Simulation summary

HISS predicts that triclinic Ga1 S3 Sc1 Te1 Zn1 (P1, #1) has a computed band-gap energy of 3.21 eV.
DFT-PBEsol gives orthorhombic Ir1 Ni1 Pt1 Ti1 (Pmmm, #47) a N(E) within ~0.2 eV of EF of 0.760 states/eV per atom, an average vF of 2.887 10⁵ m/s, a GH of 138.6 GPa, a VRH-averaged elastic modulus E of 354.7 GPa, a Poisson's ratio (Hill) of 0.279 and a longitudinal acoustic velocity (polycrystalline average) of 5.447 km/s.
DFT-PBEsol gives cubic F6 In2 Mn1 Zn1 (Fm-3m, #225) ((110)-plane biaxial strain: -2%) (remark: without LO-TO splitting) a highest optical phonon frequency at Γ of 471 cm⁻¹.
DFT-HSE06 gives TaRhNiCu (I-4m2) (remark: doubtful: it includes the strain energy of another functional's geometry) a formation energy from the elements of -0.40 eV/atom.